Computed values

Calculations on ScPd3In2 (P4/mmm) with r2SCAN meta-GGA yield a resistivity times mean free path along worst axis of 12.1 ×10⁻¹⁶ Ω m².
With r²SCAN+rVV10, we obtain for MgBi2 (Cmcm) a resistivity times mean free path along worst axis of 19.0 ×10⁻¹⁶ Ω m².